{"formula": "Nb4N5", "sg": "I4/m", "case": "-0.8% biaxial strain in the (001) plane", "xc": "PET-MAD-S 1.6 (machine-learned potential)", "remark": "without LO-TO splitting", "maximum zone-center phonon frequency (no LO-TO splitting) [cm^-1]": 612}